## TaSn2Se6 [C2/m, monoclinic]
r2SCAN+rVV10 results
bulk modulus: 32 GPa

## RuVNb [P4/nmm, tetragonal]
r²SCAN results
bulk modulus: 225 GPa

## Al4Ga2Sr [Cmmm, orthorhombic]
r²SCAN results
bulk modulus: 61 GPa

## Sc2GeO5 [C2/c, monoclinic]
r²SCAN results
bulk modulus: 154 GPa

## Mo2RhCsO8 [P-3m1, trigonal]
r²SCAN results
bulk modulus: 34 GPa

## Ir2MnZr3 [P4/mmm, tetragonal]
r²SCAN results
bulk modulus: 145 GPa

## Nb2Y5O12 [C2/m, monoclinic]
r²SCAN results
bulk modulus: 161 GPa

## Sn4Pd6Ca [P-6m2, hexagonal]
r²SCAN results
bulk modulus: 118 GPa

## AlKTe2 [I4/mcm, tetragonal]
r2SCAN+rVV10 results
bulk modulus: 24 GPa

## AgIr4La2Ge3 [P-4m2, tetragonal]
r²SCAN results
bulk modulus: 155 GPa

## Pt4V [I4/m, tetragonal]
r²SCAN results
bulk modulus: 246 GPa

## CaSc2TiO6 [R3]
r²SCAN results
bulk modulus: 172 GPa

## C6H4CrErNO6 [P212121, orthorhombic]
r2SCAN+rVV10 results
bulk modulus: 50 GPa

## Fe2Ca2O7 [Fd-3m, cubic]
r2SCAN+U results
bulk modulus: 143 GPa

## BaCo2As2O8 [R-3, rhombohedral]
r2SCAN+U results
bulk modulus: 67 GPa

## ZrCu2TeSe2 [C2/m, monoclinic]
r²SCAN results
bulk modulus: 42 GPa